Simulation summary

MgTi$_2$O$_{10}$P$_2$ (P2$_1$/c) was studied in DFT-r2SCAN, where its Ti 3d orbital occupancy per atom equals 2.0, its DOS-weighted average of E − E$_{VBM}$ over occupied Ti 3d states equals -3.01 eV, its P 3p orbital occupancy per atom equals 1.0, its DOS-weighted average of E − E$_{VBM}$ over occupied P 3p states equals -5.27 eV, its O 2p orbital occupancy per atom equals 5.0 and its DOS-weighted average of E − E$_{VBM}$ over occupied O 2p states equals -2.66 eV.
Within r2SCAN+U, PaTaVO6 (P-31c) is found to have a Pa 6d orbital occupancy per atom of 1.5, a DOS-weighted average of E − E$_{VBM}$ over occupied Pa 6d states of -5.47 eV, a Pa 5f orbital occupancy per atom of 1.5, a DOS-weighted average of E − E$_{VBM}$ over occupied Pa 5f states of -3.81 eV, a Ta 5d orbital occupancy per atom of 2.3 and a DOS-weighted average of E − E$_{VBM}$ over occupied Ta 5d states of -5.60 eV.
Within r2SCAN+rVV10, ordered K$_{1.5}$Li$_{0.5}$ZrTe$_3$ (C2/m) is found to have a K 3p orbital occupancy per atom of 6.0, a DOS-weighted average of E − E$_{VBM}$ over occupied K 3p states of -14.15 eV, a Zr 4d orbital occupancy per atom of 2.7, a Te 5s orbital occupancy per atom of 1.8, a DOS-weighted average of E − E$_{VBM}$ over occupied Te 5s states of -10.46 eV and a Te 5p orbital occupancy per atom of 4.8.
Cs2LiAsS4 (Fddd) was studied in r2SCAN+rVV10, where its Cs 5p orbital occupancy per atom equals 6.0, its DOS-weighted average of E − E$_{VBM}$ over occupied Cs 5p states equals -7.62 eV, its As 4s orbital occupancy per atom equals 1.4, its DOS-weighted average of E − E$_{VBM}$ over occupied As 4s states equals -12.67 eV, its As 4p orbital occupancy per atom equals 2.8 and its S 3p orbital occupancy per atom equals 4.9.
ZnPtRhTi (F-43m) was studied in DFT-r2SCAN, where its Zn 3d orbital occupancy per atom equals 10 and its DOS-weighted average of E − E$_F$ over occupied Zn 3d states equals -7.66 eV.
Within r2SCAN+rVV10, C$_{22}$H$_{16}$N$_2$O$_{14}$ (P-1) is found to have a C 2p orbital occupancy per atom of 2.5, a DOS-weighted average of E − E$_{VBM}$ over occupied C 2p states of -4.96 eV, a H 1s orbital occupancy per atom of 0.6, a DOS-weighted average of E − E$_{VBM}$ over occupied H 1s states of -6.41 eV, an O 2p orbital occupancy per atom of 4.7 and a DOS-weighted average of E − E$_{VBM}$ over occupied O 2p states of -3.41 eV.
GaPd$_3$Ba$_2$ (Cmcm) was studied in DFT-r2SCAN, where its Ga 4p orbital occupancy per atom equals 2.2 and its DOS-weighted average of E − E$_F$ over occupied Ga 4p states equals -2.71 eV.
Within DFT-r2SCAN, In$_2$SrBa$_2$O$_6$ (I4/mmm) is found to have a Ba 5p orbital occupancy per atom of 5.9, a DOS-weighted average of E − E$_{VBM}$ over occupied Ba 5p states of -11.18 eV, an In 5s orbital occupancy per atom of 0.6, a DOS-weighted average of E − E$_{VBM}$ over occupied In 5s states of -5.01 eV, an In 5p orbital occupancy per atom of 0.8 and a DOS-weighted average of E − E$_{VBM}$ over occupied In 5p states of -2.87 eV.
Within DFT-r2SCAN, CuRh$_2$Sr$_2$Ge$_3$ (Amm2) is found to have a Ge 4p orbital occupancy per atom of 3.2 and a DOS-weighted average of E − E$_F$ over occupied Ge 4p states of -2.90 eV.
Within r2SCAN+rVV10, Na$_2$CsTeCl (Cmcm) is found to have a Cl 3p orbital occupancy per atom of 5.8 and a DOS-weighted average of E − E$_{VBM}$ over occupied Cl 3p states of -2.90 eV.
Ga$_5$NiCo$_4$ (P4/mmm) was studied in DFT-r2SCAN, where its Ga 4p orbital occupancy per atom equals 2.4 and its DOS-weighted average of E − E$_F$ over occupied Ga 4p states equals -4.73 eV.
Fe$_3$ZnCa$_4$Si$_8$O$_{24}$ (P2) was studied in r2SCAN+U, where its Zn 3d orbital occupancy per atom equals 10, its DOS-weighted average of E − E$_{VBM}$ over occupied Zn 3d states equals -5.75 eV, its Fe 3d orbital occupancy per atom equals 6.2, its DOS-weighted average of E − E$_{VBM}$ over occupied Fe 3d states equals -3.39 eV, its Si 3p orbital occupancy per atom equals 0.9 and its DOS-weighted average of E − E$_{VBM}$ over occupied Si 3p states equals -6.84 eV.
Within DFT-r2SCAN, Al$_4$La$_3$Ge$_6$ (P-3m1) is found to have a La 5d orbital occupancy per atom of 2.1, a DOS-weighted average of E − E$_F$ over occupied La 5d states of -2.75 eV, a La 4f orbital occupancy per atom of 0.2, a DOS-weighted average of E − E$_F$ over occupied La 4f states of -1.83 eV, an Al 3p orbital occupancy per atom of 1.8 and a DOS-weighted average of E − E$_F$ over occupied Al 3p states of -4.78 eV.
Sb2(SO4)3 (R-3) was studied in DFT-r2SCAN, where its O 2p orbital occupancy per atom equals 4.9 and its DOS-weighted average of E − E$_{VBM}$ over occupied O 2p states equals -3.26 eV.
Y$_3$CaSr$_4$Te$_8$ (R-3m) was studied in r2SCAN+rVV10, where its Y 4d orbital occupancy per atom equals 2.1, its Te 5s orbital occupancy per atom equals 1.7, its DOS-weighted average of E − E$_F$ over occupied Te 5s states equals -12.47 eV, its Te 5p orbital occupancy per atom equals 5.0 and its DOS-weighted average of E − E$_F$ over occupied Te 5p states equals -4.09 eV.
UCm3O7 (Cmcm) was studied in r2SCAN+U, where its Cm 5f electron count per atom (filled states) equals 7.1, its ε_5f − E$_{VBM}$ (Cm, occupied states) equals -1.27 eV, its O 2p orbital occupancy per atom equals 4.7 and its DOS-weighted average of E − E$_{VBM}$ over occupied O 2p states equals -3.10 eV.